Calculated properties

rigid-ion Morse (force field) gives rutile GeO2 (P4_2/mnm) (+4.5% shear strain between [001] and [110]) (remark: without LO-TO splitting) a highest optical phonon frequency at Γ of 979 cm-1. Experiment gives unstrained GeO2 (rutile, P42/mnm) a highest zone-centre phonon of 870 cm⁻¹ (single crystal, B2g, Raman).